Simulation summary

MgCdSSe in Pmn21, (100) surface, 8.3 Å film
functional: PBEsol
electron affinity: 3.9 eV

K7RbPd4S4Se4 in P1
functional: MACE-MPA-0+D3(BJ) (machine-learned potential)
transverse speed of sound in a polycrystal: 1.985 km/s
elastic Debye temperature: 225.1 K

orthorhombic tantalum(V) oxide in Cmmm, No. 65, silver at the tantalum position, 1 in 8
functional: MACE-MPA-0 (machine-learned potential)
substitution energy: 12.9 eV

W2Rh9Zn in P4/mmm, In substituting for Zn, 1 in 4
functional: r2SCAN+D3(BJ)-ATM
substitution energy: -0.3 eV